Computed values

rock salt-type GaN:Zn,Ti (25% Zn, 25% Ti, relative to all cations), fully relaxed Ga₂₄Zn₁₂Ti₁₂N₄₈ supercell, one special quasi-random structure by DFT (PBEsol) (remark: the same calculation in r2SCAN+rVV10 missed its lab check) → energy difference from the wurtzite phase, E − E_wurtzite 429.5 meV per formula unit
ZrO₂ + 6.25 at.% Ge (cation basis), orthorhombic Pbca, antipolar, on a (111) polar-phase template at +1% epitaxial strain, in its own energetically favored orientation, one Zr₃₀Ge₂O₆₄ quasirandom configuration by DFT (PBEsol) (remark: not checked against measurements) → relative energy with respect to the ferroelectric Pca2_1 film 29.6 meV per formula unit
GaSb (F-43m), slip by 1/6[11-2] on (111), in the glide set, with 10×10²⁰ free electrons per cm³ by HSE06 on r2SCAN geometries (remark: not checked against measurements; the cell has little or no gap) → unstable SFE with out-of-plane relaxation only 1121 mJ/m², γ-surface energy at the full slip vector, atoms relaxed only perpendicular to the slip plane 35.0 mJ/m²
gas-phase reaction In(OtBu)3 + H2O → In(OH)(OtBu)2 + tBuOH by transition-state theory on r2SCAN-D4//PBE0-D3(BJ) (remark: not checked against measurements; the saddle lies below the separated products; the reactants first form a complex; the barrier from the reactants' complex may be much higher; at the collision or kT/h limit) → base-10 logarithm of the per-molecule reaction rate in s⁻¹ at 300 °C and p(co-reactant) = 100 Pa 6.9, base-10 logarithm of the per-molecule reaction rate in s⁻¹ at 400 °C and p(co-reactant) = 100 Pa 6.9